DFT results

| Crystal | System | Method | Remark | Frozen-atom removal energy (to take neutral HfBr far away with every atom frozen) [eV] |
|---|---|---|---|---|
| reconstructed clean monoclinic HfO₂(001) after O → 2 Br replacement at a density of 2.8 per nm² | recoil ejection of HfBr from the surface, HfBr kicked collectively along the outward normal, 3 Hf–O + 1 Hf–Br bonds to the surface, Hf depth 2.47 Å below the top atom, cell area 1.06 nm², 0 K | PBEsol on r2SCAN geometries | not checked against measurements | 17.64 |